{"compound": "CdGeP2 chalcopyrite", "system": "Zn_Ge center, site fraction 1/8", "method": "PET-OMat-S (machine-learned potential)", "energy of substitution [eV]": 0.61}
{"compound": "Hf3Zr3CN5", "space_group": "Pmm2, orthorhombic", "system": "O_N center (site 3 of 5), site fraction 1/10", "method": "SevenNet-l3i5 (machine-learned potential)", "energy of substitution [eV]": -1.28}
{"compound": "cesium plutonium chloride Cs2PuCl6", "space_group": "P-3m1, trigonal", "system": "Se_Cl center, site fraction 1/18", "method": "r²SCAN", "remark": "doubtful: the cell isn't fully relaxed", "energy of substitution [eV]": 2.25}
{"compound": "Ta4Cr2C3", "space_group": "P3m1", "system": "Hf substituting for Ta (site 4 of 4), 1 in 16", "method": "WC", "remark": "doubtful: it includes the strain energy of another functional's geometry", "energy of substitution [eV]": 0.18}
{"compound": "copper gold oxide CuAuO2", "space_group": "P63/mmc, hexagonal", "system": "S_O center, site fraction 1/16", "method": "GGA-PBEsol", "remark": "doubtful", "energy of substitution [eV]": 1.28}
{"compound": "scheelite-type LuVO4", "space_group": "I41/a, tetragonal", "system": "Ca_Lu center, site fraction 1/4", "method": "r2SCAN+D3(BJ)", "energy of substitution [eV]": 4.04}
{"compound": "zinc cadmium selenide ZnCd3Se4", "space_group": "P-43m, cubic", "system": "In_Zn center, site fraction 1/4", "method": "vdW-DF-cx", "remark": "doubtful: it includes the strain energy of another functional's geometry", "energy of substitution [eV]": 0.80}
{"compound": "Pd12AgSn3", "space_group": "P4/mmm", "system": "Bi substituting for Sn (site 1 of 2), 1 in 6", "method": "r²SCAN", "energy of substitution [eV]": 0.95}
{"compound": "LaYRu2Si2", "space_group": "P4mm", "system": "Ti substituting for Y, 1 in 4", "method": "GGA-PBEsol", "energy of substitution [eV]": 0.98}
{"compound": "Mo3S4", "space_group": "R-3", "system": "Nb substituting for Mo, 1 in 12", "method": "r²SCAN", "energy of substitution [eV]": -0.76}
{"compound": "A15 Mo3Ge", "space_group": "Pm-3n", "system": "Nb substituting for Mo, 1 in 24", "method": "HSE", "energy of substitution [eV]": -0.65}
{"compound": "Sc4AsSe3", "space_group": "I4/mmm", "system": "Sb substituting for As, 1 in 4", "method": "PET-MAD-S 1.6 (machine-learned potential)", "energy of substitution [eV]": 1.28}
{"compound": "ScZrPd6", "space_group": "P4/mmm", "system": "Ti substituting for Zr, 1 in 4", "method": "OFR2", "energy of substitution [eV]": 0.81}
{"compound": "Ti-Nb compound TiNb2", "space_group": "I4/mmm, tetragonal", "system": "Hf_Ti center, site fraction 1/9", "method": "BEEF-vdW", "energy of substitution [eV]": 0.08}
{"compound": "chalcopyrite CuInS2", "space_group": "I-42d, tetragonal", "system": "Ir_Cu center, site fraction 1/8", "method": "OFR2", "remark": "doubtful: it includes the strain energy of another functional's geometry", "energy of substitution [eV]": 2.80}
{"compound": "Ge3Si", "space_group": "P21/m, monoclinic", "system": "Ga_Ge center (site 4 of 6), site fraction 1/24", "method": "vdW-DF2", "remark": "doubtful: it includes the strain energy of another functional's geometry", "energy of substitution [eV]": 0.05}